First-principles data

Compound, Space group, System, Functional, Energy relative to the unstrained cell [meV/atom], "Uniaxial stress, positive in tension [GPa]"
Ta5W4Mo, P4/mmm, -3% uniaxial strain along [110], PET-MAD-S 1.6 (machine-learned potential), 8.659, -5.424